[PET-OMat-S (machine-learned potential)] RhCa2 [Pnma]: G_Hill = 16.97 GPa, E_VRH = 44.83 GPa, relative energy vs. the Fm-3m polymorph = -72.70 meV/atom, ν (Hill average) = 0.321, longitudinal sound velocity v_l (polycrystalline) = 4.029 km s⁻¹, polycrystalline shear wave velocity = 2.070 km s⁻¹
[rigid-ion Morse (force field)] ilmenite-type ZnGeO3 [R-3], (11-20) in-plane biaxial strain of -1.5%: cell volume per atom = 9.5 Å³ per atom
[AM05] IrTl2SbO8 [Cmmm]: computed energy gap = 0.00 eV
[SG4] Cu2NiTi [P21/m]: density of states within about 0.2 eV of the Fermi energy = 0.684 states/eV per atom
[v2-sregTM] LiZnIn2 [R-3m] (remark: doubtful): average Fermi velocity = 8.703 10⁵ m/s
[r²SCAN] Ni4FeMn3 [P4/mmm]: density of states within about 0.2 eV of the Fermi energy = 0.608 states/eV per atom, spin polarization near E_F = -52.15 %, largest atomic spin magnetic moment = 3.817 μ_B, orbital contribution to the magnetic moment of the most magnetic element = 0.007 μ_B
[rev-vdW-DF2] CuAsSe4 [C2/m]: heat of formation = -0.02 eV per atom
[PBE0] InAg2LaO2Se2 [P4mm]: computed E_g^dir = 0.750 eV
[v2-sregTM] Ni2Ge3Si [Aem2], at 3 GPa: computed energy gap = 0.00 eV
[rVV10] NdOAt [P4/nmm]: cell parameter a = 4.141 Å, c = 9.410 Å, theoretical density = 7.622 g/cm3, ⟨d_NN⟩ = 2.754 Å
[PBEsol] Mg4SnSiO8 [P3m1]: conduction-band effective mass = 0.41 m_e
[PBEsol] K4HgP2 [R-3m], +0.5% biaxial strain in the (11-20) plane: strain energy E_s = 0.195 meV/atom, average of the two in-plane principal stresses (tension taken as positive) = 0.200 GPa
[PBEsol] Ni2GdGe2 [I4/mmm]: theoretical density = 8.825 g/cm3, ⟨d_NN⟩ = 2.489 Å, cell parameter a = 4.032 Å, c = 9.718 Å, mean Ni-site bond distance (CN = 4) = 2.333 Å [experiment: a = 4.063, c = 9.783 Å (CeAl2Ga2 type)]
[r²SCAN] LuGa2Al4P7 [Imm2], at 1 GPa: cell volume per atom = 21.3 Å³ per atom
[PBEsol] TaMnIr6 [P4/mmm]: magnetic moment per atom = 0.33 Bohr magnetons per atom
[TPSS] rock salt ScN [Fm-3m], (110) in-plane biaxial strain of +1.5%, no out-of-plane cell relaxation: density of states within about 0.2 eV of the Fermi energy = 0.019 states/eV per atom